[HSE06@PBE] zincblende gallium(III) nitride (F-43m), (110) surface, 20.7 Å thick layer: theoretical direct band gap = 2.817 eV; vs expt.: bulk GaN (sphalerite, F-43m): band gap = 3.27 eV
[DFT (PBEsol)] ordered Li2Zr0.5Ti0.5O3 (C2), Li-site Mg (site 4 of 4), with 25% magnesium: unit-cell edge length a = 5.174 Å, length of lattice vector b = 9.005 Å, unit cell dimension c = 5.118 Å, average distance from the dopant site to its 6 nearest neighbors = 2.092 Å, ΔV_atom/V_atom = 1.534 %
[DFT (PBE)] Ti3CN2 (P-3m1), (10-10) surface, 7.9 Å film: electron work function = 3.89 eV
[r2SCAN+D3(BJ)] ordered Si1.5Ge0.5CO2 (C2), atomically thin sheet, 1L: average nearest-neighbor distance ⟨d_NN⟩ = 1.718 Å, thickness t measured between outermost atomic centres = 3.896 Å, unit-cell edge length a = 5.925 Å, length of lattice vector b = 5.964 Å
[DFT-LDA] Sn2CGe (R3m): E_f = 0.72 eV/atom
[DFT (PBE)] HfAgGe (I4/mmm), neutral Ag on the Ge site, 30-atom simulation cell, with respect to the elemental phases (remark: doubtful: it includes the strain energy of another functional's geometry): defect formation enthalpy ΔH_f = 1.89 eV
[PET-OMAD-S+D3(BJ) (machine-learned potential)] Al3PAs2 (P3m1), (11-20) surface, 5.9 Å film: surface energy = 1.15 J/m2
[PBE+D3(BJ)] Na2S, (111) film, about 11 Å thick, with K for the outermost Na: ionization energy = 2.33 eV